| crystal | space group | system | theory | result |
|---|---|---|---|---|
| LaPd2Ga | R-3m | - | SevenNet-l3i5 (machine-learned potential) | K_0 95 GPa |
| Ca2AgGa6Sn | P-4m2 | neutral Ag-on-Ca antisite, 30-atom cell, from the pure elements | SevenNet-0 (machine-learned potential) | formation energy E_f 2.36 eV |